monoclinic Cu2Au2In in C2/m, monoclinic was studied in r2SCAN meta-GGA, where its unscreened plasma energy of the conduction electrons equals 8.34 eV, its lowest of the three principal unscreened plasma energies equals 7.98 eV, its localized surface plasmon resonance quality factor −ε_1/ε_2 at 633 nm equals 1.2, its opaque-surface solar absorptance α_sol equals 22 %, its visible light transmission (VLT) through a 10 nm film equals 36 % and its hyperbolic window width equals 0.00 eV.
Within r2SCAN meta-GGA, tetragonal In2Ga9Sn in P4/mmm, tetragonal is found to have an unscreened plasma energy of the conduction electrons of 10.11 eV, a lowest of the three principal unscreened plasma energies of 9.92 eV, a lowest plasmon excitation energy of 13.01 eV, a localized surface plasmon resonance quality factor −ε_1/ε_2 at 633 nm of 2.4, an opaque-surface solar absorptance α_sol of 9 % and a visible light transmission (VLT) through a 10 nm film of 9 %.
Within r2SCAN meta-GGA, BaMg3Ag in P21/m is found to have an unscreened plasma energy of the conduction electrons of 3.65 eV, a lowest of the three principal unscreened plasma energies of 3.59 eV, a lowest plasmon excitation energy of 9.11 eV, a localized surface plasmon resonance quality factor −ε_1/ε_2 at 633 nm of 0.86, an opaque-surface solar absorptance α_sol of 29 % and a visible light transmission (VLT) through a 10 nm film of 31 %.
Within r2SCAN meta-GGA, Y4RuAu in C2/c is found to have an unscreened plasma energy of the conduction electrons of 2.16 eV, a lowest of the three principal unscreened plasma energies of 2.01 eV, a lowest plasmon excitation energy of 11.78 eV, a localized surface plasmon resonance quality factor −ε_1/ε_2 at 633 nm of 0.06, an opaque-surface solar absorptance α_sol of 45 % and a visible light transmission (VLT) through a 10 nm film of 32 %.
monoclinic Sr4Pt2Ga3 in C2/m, monoclinic was studied in r2SCAN meta-GGA, where its unscreened plasma energy of the conduction electrons equals 2.95 eV, its lowest of the three principal unscreened plasma energies equals 2.27 eV, its lowest plasmon excitation energy equals 11.13 eV, its localized surface plasmon resonance quality factor −ε_1/ε_2 at 633 nm equals 0.63, its opaque-surface solar absorptance α_sol equals 41 % and its visible light transmission (VLT) through a 10 nm film equals 40 %.
Within r2SCAN meta-GGA, orthorhombic Mg3InAl in Pnma, orthorhombic is found to have an unscreened plasma energy of the conduction electrons of 6.59 eV, a lowest of the three principal unscreened plasma energies of 5.74 eV, a lowest plasmon excitation energy of 12.10 eV, a localized surface plasmon resonance quality factor −ε_1/ε_2 at 633 nm of 1.7, an opaque-surface solar absorptance α_sol of 16 % and a visible light transmission (VLT) through a 10 nm film of 15 %.
Within r2SCAN meta-GGA, tetragonal ScPtAu2 in P4mm, tetragonal is found to have an unscreened plasma energy of the conduction electrons of 5.06 eV, a lowest of the three principal unscreened plasma energies of 4.32 eV, a lowest plasmon excitation energy of 10.29 eV, an interband absorption onset energy of 0.56 eV, an opaque-surface solar absorptance α_sol of 50 % and a visible light transmission (VLT) through a 10 nm film of 20 %.
hexagonal ordered Zr0.5Ti0.5Sb0.5P0.5 in P-6m2, hexagonal was studied in r2SCAN meta-GGA, where its unscreened plasma energy of the conduction electrons equals 2.21 eV, its lowest of the three principal unscreened plasma energies equals 1.94 eV, its lowest plasmon excitation energy equals 18.23 eV, its opaque-surface solar absorptance α_sol equals 48 %, its visible light transmission (VLT) through a 10 nm film equals 27 % and its hyperbolic window width equals 0.00 eV.